Simulation summary

tetragonal AgMnSi (space group P4/nmm) by DFT (PBEsol) => elastic stiffness coefficient c13 106.0 GPa, elastic stiffness coefficient c33 246.8 GPa, elastic stiffness coefficient c44 8.54 GPa, maximum atom-resolved spin moment 2.048 μB, Poisson's ratio (Voigt–Reuss–Hill average) 0.414
Fe2In3 (space group P-3m1) by r2SCAN meta-GGA => elastic stiffness coefficient c13 32.57 GPa, elastic stiffness coefficient c33 165.2 GPa, elastic stiffness coefficient c44 34.71 GPa, maximum atom-resolved spin moment 2.717 μB, orbital contribution to the magnetic moment of the most magnetic element 0.079 μB, Poisson's ratio (Voigt–Reuss–Hill average) 0.334
Ni5Co2Sn (space group I4/mmm) by r2SCAN meta-GGA => elastic stiffness coefficient c13 155.7 GPa, elastic stiffness coefficient c33 269.8 GPa, elastic stiffness coefficient c44 108.3 GPa, maximum atom-resolved spin moment 2.035 μB, Poisson's ratio (Voigt–Reuss–Hill average) 0.325
CdI2-type ZrTe2 by r2SCAN+D3(BJ) => elastic stiffness coefficient c13 10.24 GPa, elastic stiffness coefficient c33 36.32 GPa, elastic stiffness coefficient c44 14.97 GPa, Poisson's ratio (Voigt–Reuss–Hill average) 0.197
rhombohedral BiScCl6 (space group R-3) by r2SCAN meta-GGA => elastic stiffness coefficient c13 18.62 GPa, elastic stiffness coefficient c33 48.22 GPa, elastic stiffness coefficient c44 23.62 GPa, Poisson's ratio (Voigt–Reuss–Hill average) 0.225, vL (polycrystal) 3.574 km s⁻¹, vt (polycrystal) 2.129 km s⁻¹
tetragonal Zr2Pt2GaBi (space group I-42d) by DFT (PBEsol) => elastic stiffness coefficient c13 105.9 GPa, elastic stiffness coefficient c33 201.8 GPa, elastic stiffness coefficient c44 65.50 GPa, Poisson's ratio (Voigt–Reuss–Hill average) 0.317, vL (polycrystal) 4.373 km s⁻¹, vt (polycrystal) 2.264 km s⁻¹
trigonal Ca2ZnS3 (space group P-3m1) by DFT (PBEsol) => elastic stiffness coefficient c13 46.34 GPa, elastic stiffness coefficient c33 121.4 GPa, elastic stiffness coefficient c44 32.08 GPa, Poisson's ratio (Voigt–Reuss–Hill average) 0.340, vL (polycrystal) 5.612 km s⁻¹, vt (polycrystal) 2.761 km s⁻¹
hexagonal MnPdP (space group P-62m) by DFT (PBEsol) (remark: not the ground state) => elastic stiffness coefficient c13 75.06 GPa, elastic stiffness coefficient c33 157.1 GPa, elastic stiffness coefficient c44 60.91 GPa, maximum atom-resolved spin moment 2.902 μB, Poisson's ratio (Voigt–Reuss–Hill average) 0.349, vL (polycrystal) 4.624 km s⁻¹